Na2AgBr3 (Immm) by SevenNet-l3i5+D3(BJ) (machine-learned potential) → shear modulus (Hill average) 10.70 GPa, Young's modulus (Hill average) 28.59 GPa, Poisson's ratio (Hill average) 0.337, longitudinal speed of sound in a polycrystal 3.154 km/s, transverse speed of sound in a polycrystal 1.565 km/s, elastic Debye temperature 179.0 K
MgCdSTe (R3m) by Hartree-Fock → calculated smallest direct gap 6.971 eV